Simulation summary

1. TiVRh [I4mm]: r2SCAN meta-GGA magnetic moment per atom 0.00 Bohr magnetons per atom
2. ordered W0.5Mo0.5IBr2 [C2]: r²SCAN+U site magnetic moment (max.) 2.28 Bohr magnetons, spontaneous magnetization 0.00 T, magnetic energy difference ΔE = E_other − EFM (lowest-energy other order) -130 meV per magnetic atom
3. WOs3 [P63/mmc]: r2SCAN meta-GGA formation energy -0.05 eV atom⁻¹
4. YPt2Ge2 [P4/nmm]: r2SCAN meta-GGA formation energy -0.93 eV atom⁻¹
5. Li2EuSiO4 [I-42m]: DFT (PBE) mean atomic volume 11.4 Å3/atom
6. Li3CaF5 [Cmcm]: r2SCAN meta-GGA mean atomic volume 9.7 Å3/atom
7. monoclinic AgSbS2 [C2/c]: r²SCAN+D4 theoretical band gap 1.52 eV; vs expt.: band gap = 1.7 eV (miargyrite)
8. RbPd2Sb2 [I4/mmm]: r2SCAN meta-GGA mean atomic volume 28.0 Å3/atom
9. PuB2C2 [P4/mbm]: r2SCAN meta-GGA mean atomic volume 10.7 Å3/atom
10. BiCuCr2O6 [Imm2]: r2SCAN meta-GGA magnetic moment per atom 0.40 Bohr magnetons per atom
11. UTa4N5 [R-3m]: r2SCAN meta-GGA formation energy -1.29 eV atom⁻¹
12. Na2MgF4 [I4/mmm]: HSE06 hybrid DFT theoretical smallest direct band-gap energy Eg,dir 8.40 eV
13. La3MgBi5 [P63/mcm]: r2SCAN meta-GGA density 8.90 g/cc, formation energy ΔEcp relative to the most competing phases 60 meV/atom, atomisation energy per atom 3.64 eV atom⁻¹, density of states at the Fermi level 0.60 per eV per atom
14. SrHCl [P4/nmm]: r²SCAN+rVV10 formation energy -1.88 eV atom⁻¹
15. LiScSiO4 [Pnma]: the RPA on formation and cohesion (on PBEsol's orbitals) RPA formation energy -3.21 eV atom⁻¹, RPA atomization energy per atom 5.93 eV atom⁻¹
16. CsCrBr2Cl [P3121]: r2SCAN meta-GGA mean atomic volume 28.7 Å3/atom
17. Mo2ReO6 [P42/mnm]: r2SCAN meta-GGA formation energy -1.87 eV atom⁻¹
18. C3H3S2Br [Cmcm]: r²SCAN+D4 mean atomic volume 17.2 Å3/atom
19. FePO4 [Cc]: r²SCAN+U formation energy -2.17 eV atom⁻¹; vs expt.: FePO4 (phase not stated): formation enthalpy = -299.6 kcal/mol (298 K)
20. Th7Ni3As14 [Imm2], compare: mixture: DFT-LDA V0 (LDA) 20.82 Å3/atom, LDA formation energy -1.014 eV atom⁻¹
21. ZrPd2Zn [Fm-3m]: DFT (PBE) mean atomic volume 16.7 Å3/atom
22. SrCrSb [P4/nmm]: HSE06 hybrid DFT formation energy -0.78 eV atom⁻¹
23. HfAs [P63/mmc]: DFT (PBE) mean atomic volume 20.4 Å3/atom
24. ordered Rb1.5Na0.5WO4 [P-3m1]: r2SCAN meta-GGA mean atomic volume 18.5 Å3/atom